At the r2SCAN+rVV10 level, a CuInP2S6-type monolayer of CuInP2Se6 (at -1% biaxial strain, uniform polarization reversal at fixed lattice) (remark: not checked against measurements) shows a ΔE_sw of 83.31 meV per 10-atom cell.
According to r²SCAN, a near-interface V_Si decorated with H at the HfSiO4–Si(001) interface (d = 3.1 Å into Si, interface 1: upper Si(001)/HfSiO4) (remark: one site in one model; includes a wider rearrangement of the stack; the defect moves or rebonds away from this site; its depth differs with its charge; not checked against measurements) has a BE w.r.t. interstitial H at 7.9 Å into Si (BE > 0 if bound, E_F = E_VBM of Si) of 0.85 eV.
At the HISS level, Sn(Ga)-v(Ga) in InGaZnO4 in P2/m, monoclinic (cation-ordered structure, total magnetic moment 1 μB for q = -1 and 0 μB for q = -2) (remark: one charge is never the lowest (negative U); such values missed their lab check) shows a vertical luminescence energy for conduction-band electron capture, initial defect charge -1 of 0.76 eV, an E_abs for electron photoemission to the conduction band from q = -2 (vertical) of 3.36 eV, a vertical transition energy for radiative hole capture, initial charge state -2 of 0.68 eV and a vertical optical transition energy for hole ionization at q = -1 of 3.29 eV.
According to GGA-PBEsol, a single Co adatom on two layers of pseudomorphic Ni on Ru(0001) (remark: the added element's arrangement is assumed) has a ΔE(hcp − fcc) of -0.093 eV.
At the HSE level, O vacancy in amorphous In–Ga–Zn–O with a cation ratio In:Ga:Zn of 2:1:1 (remark: a learned potential made the glass; not checked against measurements; the RPA puts such levels lower in energy) shows a standard deviation among samples of the (+2/0) adiabatic transition level, each charge's most stable site of 0.16 eV.
At the r2SCAN+rVV10 level, Zn and Hf co-doped wurtzite GaN (8.33% and 8.33% of cation sites, respectively) ((0001) layer biaxially strained by +2%, one quasi-random Ga40Zn4Hf4N48 structure, one polar domain) shows an e33^clamped-ion of -0.81 C/m2, an internal-relaxation part of the piezoelectric stress coefficient e33 of 2.33 C/m2 and a frozen-ion elastic constant C33 of 403 GPa.
According to HSE06 on r2SCAN+rVV10 geometries, O-deficient, Zn-doped monoclinic Hf0.5Zr0.5O2 (P21/c), 3.12% of cation sites holding Zn and 1.56% of O sites empty for charge neutrality (coherent with the (001) plane of the polar phase at 0% biaxial strain, in its own most stable orientation, one SQS supercell (Zr16Hf15ZnO63)) (remark: not checked against measurements) has a ΔE vs. polar Pca21 film of -54.5 meV per formula unit.
At the r²SCAN level, Be(Al)-Ge(Al) in wurtzite AlN in P6_3mc, hexagonal (charge +1, C1 symmetry, atom: the defect's Be, with 3 N as neighbours) shows a highest local vibrational mode (LVM) frequency with only this atom allowed to move of 672 cm⁻¹, a middle principal Einstein frequency of the atom with the rest of the lattice held fixed of 601 cm⁻¹ and an Einstein wavenumber along the softest principal axis (all other atoms fixed) of 444 cm⁻¹.
According to rev-vdW-DF2, ZrSSe over SnS2 (S, Zr and Se planes from the bottom up) under AbC AcB-to-AbC BaC sliding (registry given bottom first, anions in caps, strained to a shared lattice constant a) (remark: not checked against measurements) has a unit-cell parameter of 3.694 Å, a change in the electrostatic potential offset (upper vacuum plateau minus lower) of -54.3 mV and a half the magnitude of the change in 2D out-of-plane polarization on switching of 0.240 pC/m.
According to harmonic transition-state theory on optB88-vdW//rev-vdW-DF2, the ring-opening step cyclo[CCCHCHCHCH]* → CCHCHCHCHC* on the Si-terminated Mo5Si3(110) surface (remark: the same calculation in rev-vdW-DF2 missed its lab check on barriers) has a log10 k_fwd (s⁻¹) at 200 °C of -2.5, a log10 k_fwd (s⁻¹) at 300 °C of 0.4, a log10 k_fwd (s⁻¹) at 400 °C of 2.4 and a lg(k_rev/s⁻¹) at 300 °C of 6.3.
At the rev-vdW-DF2 level, an ordered monolayer of the thiol C10H5F17S (R-SH → RS* + ½ H2, R = 1H,1H,2H,2H-perfluorodecyl) on unmodified iridium (111) (molecular coverage 2.62 nm⁻², 1 per periodic cell) (remark: this kind of calculation missed its lab check; such changes were mostly too negative) shows a ΔWF upon coating of -0.59 eV.
At the rev-vdW-DF2//r2SCAN+rVV10 level, the etch step (*Ge)(*GeH)2GeBr + HF(g) → (*Ge)(*GeH)GeBrF + *GeH2 (HF breaking the Ge-Ge chain bond) on (110) surface of germanium with every outermost atom terminated by a single hydrogen atom (1.36 nm² slab model) (remark: not checked against measurements) shows a ΔE_ads prior to reaction (< 0 when bound) of -0.27 eV, an energy change on forming the product from the separated reactants of 1.05 eV and a reaction energy ΔE at the best site identified (product minus isolated reactants) of 0.93 eV.
At the r2SCAN-D4//rev-vdW-DF2 level, solid Fe(C14H16) (C14H16 has SMILES CC(CCc1ccc[cH-]1)c1ccc[cH-]1) (molecular crystal, sp. gr. P21/c, Z(primitive) = 4) (remark: the same calculation in rev-vdW-DF2 missed its lab check on differences between like compounds) shows a magnitude of the static lattice energy (vibrations neglected) of 91.7 kJ/mol, an enthalpy of sublimation at 298 K of 85.9 kJ/mol and a ΔE_disp (D4 part of the static sublimation energy) of 57.9 kJ/mol.
At the optB88-vdW on rev-vdW-DF2 geometries level, an ordered monolayer of the aminosilane C15H33NSi (O-H* + R-SiMe2(NMe2) → O-SiMe2R* + HNMe2, R = undec-10-enyl) on 4H-SiC(0001) with one OH on every top-layer Si atom (remark: this kind of calculation missed its lab check; on the hexagonally stacked one of this polytype's two terraces; at one density or more, the reference surface relaxed to a lower form) shows a grafting density giving the lowest per-molecule energy (of 2.04, 2.44 and 3.05) of 2.04 molecules/nm².
At the r2SCAN+rVV10 level, a sheet of NbOI2-type NbOClBr, Cl side up and Br side down (relaxed from a polar start) (remark: this method missed its lab check) shows a δ_M along the M–O chain axis of 0.115 Å.
At the HSE06-D3(BJ) level, the band of the antisymmetric N-H stretch of weakly hydrogen-bonded NH2 bonded to Si (3 modes per cell) at the reacting site before the step N-H* + RuCp2 → N-Ru(C5H5)* + CpH on (0001)-oriented β-Si3N4 with 6.0 NH2 and 6.0 NH surface species per nm² (A_cell = 1.5 nm²) (remark: such values missed their lab check in r2SCAN+rVV10) shows an intensity-weighted band centre (harmonic) of 3652 cm⁻¹.